{"compound": "ordered Ba₀.₅Ca₁.₅Ge (110) surface", "space_group": "Pmc2₁, no. 26", "system": "8.6 Å thin film", "method": "HSE12+SOC", "theoretical VBM–CBM gap [eV]": 0.60}
{"compound": "LiC2HO2", "space_group": "P-1", "method": "N12", "theoretical VBM–CBM gap [eV]": 3.26}
{"compound": "InSn (110) surface", "space_group": "I4₁/amd, no. 141", "system": "5.1 Å thin film", "method": "HSE06", "theoretical VBM–CBM gap [eV]": 0.00, "experiment": "bulk InSn (phase not stated): band gap 0 eV (a metal, no gap)"}
{"compound": "Sc8P4Se3S", "space_group": "Fmm2", "method": "HSE06", "theoretical VBM–CBM gap [eV]": 0.00}